Calculated properties

- ZrPtAl [Pnma]: DFT-r2SCAN flat-surface absorptance averaged over the solar spectrum 43 %, negative of the ratio of the real to the imaginary part of the permittivity at 633 nm 0.02, reflectance R at λ = 633 nm 52 %, visible light transmittance of a film 10 nm thick 29 %
- hexagonal TaMoS<sub>4</sub> [P-6m2]: DFT-r2SCAN mass density 5.68 g/cm³, decomposition energy ΔE<sub>d</sub> (compound minus competing phases) 20 meV/atom, E<sub>coh</sub> 5.30 eV atom⁻¹, DOS at the Fermi level 0.32 per eV per atom
- rhombohedral Ca<sub>7</sub>Mg<sub>5</sub>Te<sub>4</sub>O<sub>24</sub> [R3]: r2SCAN, of the electrons alone, at long wavelengths refractive index (RI) 1.848, birefringence δ 0.017
- hexagonal CaTiO<sub>2</sub> [P-6m2]: DFT-r2SCAN calculated band-gap energy 0.5 eV